Al(CH3)2Cl/Mo(110) adsorption system / r²SCAN+rVV10//rev-vdW-DF2 (remark: the same calculation in rev-vdW-DF2 missed its lab check on binding energies; some starts fell apart, so it may be short-lived) / harmonic free energy of adsorption at 10 Pa (200 °C) -0.92 eV / harmonic free energy of adsorption at 10 Pa (300 °C) -0.64 eV / harmonic free energy of adsorption at 10 Pa (400 °C) -0.35 eV
bcc W(110)/O/bcc W(110) junction with 7 O atoms per nm², layers listed bottom to top, close-packed directions aligned / r2SCAN meta-GGA (remark: an idealized interface) / net Bader charge per area of the O -8.4 e/nm²
the aqueous cleavage of the Si-O bond of Si(OSiH3)3-OH (a cluster model of SiO2) by HF with HCl, 3 further explicit waters, etchant at 1 mol/L, its parts already together, associative path / PBE0-D3(BJ)/SMD//B3LYP-D4 (remark: this method missed its lab check) / Gibbs energy of the reactant complex relative to the separated reactants (25 °C) 20.5 kJ/mol / Gibbs energy of the first transition state relative to the separated reactants (Si-F forms and H transfer, 25 °C) 70.0 kJ/mol / Gibbs energy of the first intermediate relative to the separated reactants (adduct, 25 °C) 50.8 kJ/mol / Gibbs energy of the second intermediate relative to the separated reactants (adduct, 25 °C) 50.0 kJ/mol / Gibbs energy of the third intermediate relative to the separated reactants (adduct, 25 °C) 46.9 kJ/mol / Gibbs energy of the fourth intermediate relative to the separated reactants (adduct, 25 °C) 43.8 kJ/mol
one Ar atom on free-standing monolayer h-BN with a divacancy, physisorbed / r²SCAN+rVV10 / distance from the sheet's mid-plane 3.12 Å / lateral distance from the defect's centre 0.09 Å / Bader charge of Ar -0.01 e / shortest distance from the guest Ar to the sheet's B 3.58 Å / shortest distance from the guest Ar to the sheet's N 3.62 Å / largest displacement of an atom of the sheet 0.04 Å
gas-phase reaction Ru(PhEt)(chd) → Ru(chd) + PhEt, PhEt: ethylbenzene, chd: 1,3-cyclohexadiene / ωB97M-V//PBE0-D3(BJ) (remark: not checked against measurements; unsure, as CCSD(T) disagrees) / bond dissociation enthalpy at 298 K 307.3 kJ/mol / Gibbs energy of reaction at 298 K and 1 bar 248 kJ/mol / Gibbs energy of reaction at 500 K and 1 bar 207 kJ/mol / Gibbs energy of reaction at 700 K and 1 bar 167 kJ/mol
amorphous HfO2 with 6.7 OH/nm², inhibitor layer of CF3COOH (bound by CF3COOH + OH* → C2O2F3* + H2O), in-plane cell area 1.19 nm² / HSE06-D3(BJ)//r²SCAN+rVV10 (remark: r2SCAN+rVV10 missed its lab check on layers' densities and losses; one patch of a glass that a learned potential made) / saturation coverage (until sites run out or further molecules gain over 1.0 eV less than the first) 4.2 molecules per nm²
amorphous SiO2 with 4.1 OH/nm², MoCl5 adsorbed on a full inhibitor layer of 1,3-diisopropylimidazol-2-ylidene (bound by IiPr + H* → C9H17N2*; 0.7 per nm²), in-plane cell area 1.45 nm² / HSE06-D3(BJ)//r²SCAN+rVV10 (remark: not checked against measurements; includes a rearrangement of the surface; one patch of a glass that a learned potential made; the slab has a lower form) / molecular adsorption energy (negative if bound) -2.32 eV
amorphous gallium zinc oxide with an atomic Ga:Zn ratio of 5:1, O atom (bonded to 1 Ga and 3 Zn; 3.79 Å from the defect) at an O vacancy holding one H (charge -1; as H on metal; the missing O was bonded to 2 Ga and 2 Zn; nearest metals Ga at 1.4 Å, Ga at 1.7 Å, Ga at 2.1 Å, Ga at 3.0 Å and Ga at 3.6 Å) / HSE06 on r²SCAN geometries (remark: such values missed their lab check; a learned potential made the glass; metals trap two of the electrons, and in HSE06 such forms are almost never as stable as charge +1) / quadrupole coupling C_Q of ¹⁷O -2.92 MHz